Within PBEsol, orthorhombic Hf3CN2 [Immm, No. 71] (wavelength: 800, thickness: 10) is found to have a smallest principal value of ħω_p of 6.55 eV, a ratio of the second-largest to the largest principal plasma energy of 0.93, a reflectivity R(λ = 800 nm) of 90 %, a Q_LSP (−ε′/ε″) at 800 nm of 4.33, a CIELAB L* of 80 and an a* (CIE 1976 L*a*b*) of 8.
rhombohedral NaC8 [R3m, No. 160] was studied in r2SCAN+rVV10, where its smallest principal value of ħω_p equals 1.05 eV, its planar-surface α_s equals 45 %, its Q_LSP (−ε′/ε″) at 633 nm equals 6.87 and its reflectivity R(λ = 633 nm) equals 63 %.